Computed values

Calculations on SnNi$_2$La$_2$SiAs$_2$ [P4mm] ((001) biaxial strain, ε = -1%) with DFT (LDA) yield a density of states within about 0.2 eV of the Fermi level of 0.596 states/eV per atom.
Calculations on GaNiTi$_4$N$_2$ [P-6m2] (under uniaxial strain of -1.5% in the [1-100] direction) with BLYP yield a density of states within about 0.2 eV of the Fermi level of 0.733 states/eV per atom.
With DFT (PBEsol), we obtain for Cu$_7$W [Fm-3m] a density of states within about 0.2 eV of the Fermi level of 1.027 states/eV per atom, a shear modulus (Hill average) of 59.59 GPa, a Young's modulus (Hill average) of 161.2 GPa, an elastic constant C11 of 222.9 GPa, an elastic constant C12 of 162.5 GPa and an elastic constant C44 of 93.69 GPa.
Calculations on Sn$_2$AgPd$_2$Au [P3m1] with DFT (PBEsol) yield a density of states within about 0.2 eV of the Fermi level of 0.340 states/eV per atom.
Calculations on Zn$_3$Ni$_4$Fe [P4/mmm] with DFT (r2SCAN) yield a density of states within about 0.2 eV of the Fermi level of 0.462 states/eV per atom, a spin polarisation near the Fermi level of -35.12 % and a largest spin moment on one atom of 3.106 μB.
Calculations on HfTiNbSn [P4mm] (-0.8% biaxial strain in the (001) plane) with TASK yield a density of states within about 0.2 eV of the Fermi level of 0.573 states/eV per atom and a mean Fermi velocity of 4.392 10⁵ m/s.
With DFT (PBEsol), we obtain for V5Ru2Fe [I4/mmm] (-1% uniaxial strain along [001]) a density of states within about 0.2 eV of the Fermi level of 0.857 states/eV per atom, an energy relative to the unstrained cell of 1.566 meV/atom and a uniaxial stress, positive in tension of -3.734 GPa.
With hybrid DFT (HSE06), we obtain for HgCo$_2$RhSc$_4$ [R-3m] ((0001) biaxial strain, ε = -1.2%) a density of states within about 0.2 eV of the Fermi level of 0.399 states/eV per atom, a spin polarisation near the Fermi level of 1.95 % and a largest spin moment on one atom of 1.798 μB.
Calculations on AgDyLa$_2$ [I4/mmm] with DFT (PBEsol) yield a density of states within about 0.2 eV of the Fermi level of 2.960 states/eV per atom, a spin polarisation near the Fermi level of -56.02 % and a largest spin moment on one atom of 4.673 μB.
With OFR2, we obtain for MoTiHf$_4$ [Amm2] a density of states within about 0.2 eV of the Fermi level of 1.145 states/eV per atom.
Calculations on Ir$_7$Zr [Fm-3m] with OFR2 yield a density of states within about 0.2 eV of the Fermi level of 0.734 states/eV per atom.
With DFT (PBEsol), we obtain for Al$_2$Fe$_5$C$_3$ [R-3m] a density of states within about 0.2 eV of the Fermi level of 0.750 states/eV per atom, a spin polarisation near the Fermi level of -19.56 % and a largest spin moment on one atom of 1.463 μB.